| Formula | Space group | Functional | Formation energy referenced to the P3̄m1 phases of KLuSe₂ and KLuS₂ [meV per atom] |
|---|---|---|---|
| K₃Lu₃Se₂S₄ | C2/m | mBEEF | 6.386 |